DFT results

## PdTl2F6 (P-3m1), (10-11) surface, 10.4 Å film
HSE06 results
mean distance to the nearest neighbour: 2.134 Å
distance between the film's outermost nuclei: 9.728 Å
shortest distance between two atoms: 1.894 Å

## ZrSe2 (P63mc), Te substituting for Se (site 2 of 2), 1 in 16
CAM-B3LYP results
theoretical widest gap near the Fermi level: 3.436 eV
theoretical gap between filled and empty levels: 3.436 eV
measured: undoped ZrSe2 (phase not stated): band gap = 1.2 eV (single crystal, 298 K, indirect, E perpendicular to c, optical transmission)

## monoclinic W2Sn2S7Se (Cm, monoclinic), neutral S vacancy (V(S)) (site 2 of 5), 36-atom host supercell, chemical potentials taken from the elemental phases
PET-OMAD-S (machine-learned potential) results
defect formation energy: 1.33 eV

## monoclinic InCuHfSe3 (P21/m, monoclinic)
HSE06 results
theoretical band gap: 0.94 eV

## trigonal Rh2Al3 (0001) surface (P-3m1, trigonal), 10.2 Å thin film
PBEsol results
density of states within about 0.2 eV of the Fermi level: 0.533 states/eV per atom

## W2SiGe3 (Amm2)
r²SCAN results
energy of formation: 0.29 eV per atom

## Ti3Fe5RuSi2Ge (Cm)
PBEsol results
bulk modulus: 246 GPa

## trigonal Na3Li3Zn2NiO6 (P31m, trigonal)
r²SCAN results
energy of formation: -1.63 eV per atom

## tetragonal CaAgF4 (I41/a, tetragonal)
PBEsol results
elastic constant C44: 17.79 GPa
Poisson's ratio (Hill average): 0.348
longitudinal speed of sound in a polycrystal: 4.609 km/s
transverse speed of sound in a polycrystal: 2.223 km/s
elastic Debye temperature: 311.1 K

## rhombohedral Cd3Zn2S2Se3 (11-20) surface (R3m, rhombohedral), 6.1 Å thin film
PET-MAD-S 1.6 (machine-learned potential) results
surface energy: 0.40 J/m²

## tetragonal VWGe4 (P4/mmm, tetragonal)
r²SCAN results
volume: 14.8 Å³ per atom

## rhombohedral AgTaO3 (R-3c, rhombohedral), neutral Ag vacancy (V(Ag)), 40-atom simulation cell
r²SCAN results
net spin moment of the cell: 0.964 μB
largest spin moment on one atom: 0.102 μB